DFT results

tetragonal Sn₂Si₅C (space group I-4); r²SCAN; formation energy 0.2 eV/atom
orthorhombic WCoGe (space group Pnma); BLYP (remark: doubtful: it includes the strain energy of another functional's geometry); formation energy 0.2 eV/atom
cubic CoNi₇ (space group Fm-3m); RPA@PBEsol (remark: doubtful: it includes the strain energy of another functional's geometry); formation energy 0.0 eV/atom
orthorhombic PtGeTe (space group Pca2₁); TM (remark: doubtful: it includes the strain energy of another functional's geometry); formation energy -0.5 eV/atom
orthorhombic In₂AlN₂As (space group Imm2); SOGGA (remark: doubtful: it includes the strain energy of another functional's geometry); formation energy -0.2 eV/atom
tetragonal Ba₂PbPdO₄ (space group I4/mmm); WC; formation energy -1.8 eV/atom
PuRh3 (space group Pm-3m); PET-OMat-S (machine-learned potential); formation energy -0.4 eV/atom [measured: formation enthalpy = -198 kJ/mol (298 K, Knudsen effusion mass spectrometry)]
FrNa2Cu3P2 (space group R-3m); PET-MAD-S 1.6 (machine-learned potential); formation energy -0.4 eV/atom
tetragonal Nb₅Mo₄Cu (space group P4/mmm); MACE-MPA-0 (machine-learned potential); formation energy -0.1 eV/atom
orthorhombic Mg₂Cd₄Y₃Ag₃ (space group Imm2); optB88-vdW (remark: doubtful: it includes the strain energy of another functional's geometry); formation energy -0.3 eV/atom
tetragonal ScHfCu (space group I4mm); HSE06 (remark: doubtful: it includes the strain energy of another functional's geometry); formation energy -0.1 eV/atom
KSrBrI2 (space group Cmcm); r2SCAN+rVV10 (remark: doubtful: it includes the strain energy of another functional's geometry); formation energy -2.2 eV/atom